Q: What does rev-vdW-DF2 give for the band of the C-H stretch of CH3 bonded to N (the highest in wavenumber of 3 such; 2 modes per cell) at the reacting site before the step NMe2* + H* → HNMe2 (earlier: HNMe2 dissociates at a bond to H) on bare Ir(111) (1.0 nm² cell) (remark: such values missed their lab check in r2SCAN+rVV10)?
A: The intensity-weighted average harmonic wavenumber is 2927 cm⁻¹.

Q: What does HSE06 ΔSCF on r²SCAN geometries give for an O atom (neighbours Ga at 1.97 Å (which has 5 O), In at 2.15 Å (6 O), Zn at 2.16 Å (4 O), Ga at 2.27 Å (5 O); 2.45 Å from the defect) at an O vacancy with one H 3.5 Å away (charge -1; as H on metal; the missing O was bonded to 1 Ga and 3 Zn; the metals nearest to the vacant site are Zn at 1.5 Å, Ga at 1.7 Å, Zn at 2.0 Å, In at 3.3 Å and Ga at 3.5 Å) in amorphous indium gallium zinc oxide with an atomic ratio of In:Ga:Zn = 3:2:1 (remark: not checked against measurements; a learned potential made the glass; metals trap two of the electrons, and in HSE06 such forms are almost never as stable as charge +1; without the cell's charged background, about 0.2 eV higher per unit of positive charge)?
A: The O 1s core-level binding energy shift relative to the O average in the defect-free film is -0.02 eV.

Task: estimate the PBEsol result for Tb-doped antipolar orthorhombic Pbca ZrO2 with 18.8% Tb on the cation sites and 4.69% charge-compensating O vacancies on the O sites (stress-free, Zr26Tb6O61 SQS supercell, one configuration) (remark: not checked against measurements; the antipolar phase is strongly distorted; a more distorted form of the stress-free antipolar phase is lower).
Answer: smallest pseudocubic lattice constant 5.095 Å, intermediate axis length of the pseudocubic unit cell 5.153 Å and maximum pseudocubic lattice parameter 5.250 Å

Q: What does r²SCAN give for Ge-doped cubic BN (F-43m) with 6.25% of the B sites substituted (5.3×10²¹ cm⁻³) (periodic charge-neutral doping, pristine r2SCAN lattice constants, SOC not included) (remark: not checked against measurements)?
A: The EV(doped) − EV(undoped) with the host cores aligned is -0.145 eV, the spectral weight retained by the valence band edge is 96 %, the VBM weight on Ge is 1.9 %, the CBM shift upon doping, with host-core alignment is -0.426 eV, the unfolded weight at the conduction band edge Ec is 97 % and the proportion of the CBM wavefunction residing on Ge is 16 %.